{"formula": "monoclinic mercury aluminum gallium selenide (Hg2Al3GaSe4)", "sg": "Cm, No. 8", "xc": "GW (G0W0@PBEsol)", "remark": "doubtful: the cells may differ in a second way, such as a distortion that only some of them made, so their differences needn't come from the stated change", "computed bandgap [eV]": 1.93}